DFT results

| compound | case | functional | remark | PL FWHM (0 K, hole capture, initial charge 0) [eV] |
|---|---|---|---|---|
| m-hafnium dioxide | silver interstitial, spin magnetic moments of 0 and 1 μB in charge states +1 and 0, respectively | DD-r2SCAN | one charge is never the lowest (negative U); the host also self-traps holes; such values missed their lab check | 0.53 |